First-principles data

formula  case  functional  remark  shortest nonbonded H···Cl distance between adsorbate H and surface Cl [Å]
SiH(NMe2)3 adsorbed on Si0.5Ge0.5(100)-(2×1), with one Cl on each dimer atom  coverage 0.82 per nm², intact  r2SCAN+rVV10  the gap nearly closes, so it's sensitive to the cell and method; one random arrangement of the alloy  2.78